crystal	functional	remark	reaction enthalpy at 298 K [kJ/mol]
the gas-phase ligand exchange MoBr4 + SiH3N(CH3)2 → Mo(N(CH3)2)Br3 + SiH3Br	PW6B95-D3(BJ)//ωB97X-D3(BJ)	not checked against measurements	-17.9